Computed values

crystal	symmetry	system	experiment	method	remark	result
silver chloride (AgCl)	R3m, No. 160	(11-20)-oriented surface, thickness t = 10.4 Å	AgCl (Fm-3m): electron affinity = 3 eV	MVS	-	EA 4.60 eV
intermetallic Mg$_2$NiAg	P4/mmm, No. 123	gold incorporated on the silver sublattice (AuAg), 1 in every 8 substituted	-	DFT-PBEsol	-	near-Fermi-level density of states (DOS, window half-width ≈ 0.4 eV) 0.414 states/eV per atom
half-Heusler GePtTi	-	lutetium incorporated on the titanium sublattice (LuTi), 1 in every 8 substituted	-	DFT (r2SCAN)	doubtful	total spin magnetic moment of the cell 0.421 μ_B; maximum local spin moment 0.054 μ_B
Zr$_3$Nb$_2$N$_5$ (zirconium niobium nitride)	C2/m, No. 12	(100)-oriented surface, thickness t = 13.8 Å	-	DFT-PBEsol	-	surface energy per unit area 2.79 J/m²
NiTa2O6	P42/mnm	Cd substituting for Ni, 1 in 4	-	r²SCAN+rVV10	-	substitution energy E$_{sub}$ 0.06 eV
Hf3Si	I4/mmm	(100) surface, 6.2 Å film	-	DFT-PBEsol	-	surface energy per unit area 1.83 J/m²
ZrIrPdAl	F-43m	Ta substituting for Zr, 1 in 8	-	DFT-PBEsol	-	near-Fermi-level density of states (DOS, window half-width ≈ 0.4 eV) 0.589 states/eV per atom
intermetallic CoNi (001) surface	C2/m, No. 12	thickness t = 3.8 Å	-	DFT-PBEsol	-	electron work function 5.04 eV
GaAlSe$_3$ (gallium aluminum selenide)	C2/m, No. 12	sheet, 2-layer	-	HSEsol	-	ionization potential (IP) 6.63 eV
Ca$_2$Pd$_4$Ga$_3$Sb (calcium palladium gallium antimonide)	P-4m2, No. 115	neutral calcium on the palladium site (CaPd) (site 1 of 3), cell size N$_{atoms}$ = 30	-	DFT-PBEsol	-	near-Fermi-level density of states (DOS, window half-width ≈ 0.4 eV) 0.452 states/eV per atom
MnOF2	P21/c	(010) surface, 9.8 Å film	-	hybrid DFT (HSE06)	-	ionization potential (IP) 7.17 eV
BaLaNiO$_6$Ru	I-4, No. 82	chromium incorporated on the ruthenium sublattice (CrRu), 1 in every 4 substituted	-	r²SCAN0	doubtful	theoretical largest eigenvalue gap in the neighborhood of the Fermi level 2.813 eV
Zr3S2Se4	-	Bi substituting for Se (site 1 of 2) in a sheet, 1 in 12	-	vdW-DF-cx	doubtful	electron work function 5.26 eV
intermetallic MgZr$_2$Pt	-	(110) film, ≈12 Å thick, Mg → Cd substitution at the outermost Mg sites	-	hybrid DFT (HSE06)	-	electron work function 3.98 eV
intermetallic Au$_5$Cu$_4$ (001) surface	I4/mmm, No. 139	thickness t = 3.6 Å	-	hybrid DFT (HSE06)	-	theoretical energy band gap 0.00 eV
intermetallic NbRuRhAl	-	(110) film, ≈8 Å thick, Al → Cu substitution at the outermost Al sites	-	DFT-PBEsol	-	near-Fermi-level density of states (DOS, window half-width ≈ 0.2 eV) 0.737 states/eV per atom
LaAgCdP$_2$ (lanthanum silver cadmium phosphide)	P3m1, No. 156	cobalt incorporated on the silver sublattice (CoAg), 1 in every 9 substituted	-	SCAN+rVV10	-	total spin magnetic moment of the cell 2 μ_B; maximum local spin moment 1.852 μ_B
ordered Sr$_{0.2}$Ca$_{0.8}$S	C2/m, No. 12	neutral lithium at an interstitial site ($\mathrm{Li_{i}}$), 30-atom supercell, referenced to the pure elements	-	DFT-PBEsol	-	defect formation enthalpy ΔH$_f$ 0.81 eV
In5Al2As6Sb	Cm	neutral H interstitial, 28-atom cell, from the pure elements	-	DFT-PBEsol	doubtful: it relaxed to a cell whose proportions differ from the given one's by over 8%	defect formation enthalpy ΔH$_f$ 1.43 eV
PdAu2Sn2	C2/c	-	-	PET-OMat-S (machine-learned potential)	-	V/N 20.5 Å3/atom
Cd3Zn2S2Se3	R3m	(11-20) surface, 6.1 Å film	-	DFT-PBEsol	-	theoretical lowest direct bandgap 1.745 eV
Zr$_3$AlO (zirconium aluminum oxide)	Cmcm, No. 63	-	-	PET-OMat-S (machine-learned potential)	-	V/N 17.3 Å3/atom
ScCu4Sn	F-43m	Li substituting for Cu, 1 in 16	-	DFT (r2SCAN)	-	substitution energy E$_{sub}$ -0.11 eV
intermetallic Zr$_8$Bi	I4/mmm, No. 139	-	-	DFT-PBEsol	-	bulk modulus 99 GPa